Computed values

compound, space group, case, theory, remark, result
AcAt₃(0001) surface, P6₃/m, 4.9 Å film, r2SCAN, -, surface energy 0.10 J/m²
La₄MnOSe₆, P6₃mc, "Hf on the La site (site 1 of 2), 1 in 8", r2SCAN, -, substitution energy 3.42 eV
HoTiGe(100) surface, P4/nmm, 4.0 Å film, PBEsol, -, mean distance to the nearest neighbour 2.696 Å; distance between the film's outermost nuclei 2.243 Å; shortest distance between two atoms 2.613 Å
Ca₅VO₆, C2/m, "neutral O vacancy (site 2 of 2), 36-atom cell", r2SCAN, not the ground state, mean outward shift of the defect site's first shell of neighbours 0.034 Å; largest shift of a host atom 0.080 Å